DFT results

Within r2SCAN+rVV10, Sr2Ga2Ge2O (space group P6_3/mmc, #194) is found to have a formation energy of -1.15 eV/atom. Within derived from HSE06, and from the study of a defect (r2SCAN, against HSE06's band edges, with one trapped carrier's self-interaction removed), and from the study of a defect (r2SCAN, against HSE06's band edges), the H_i defect in Mg2TiO4 (space group P4_122, #91) is found to have a formation energy of H⁺ at hydrogen's donor level of 1.98 eV.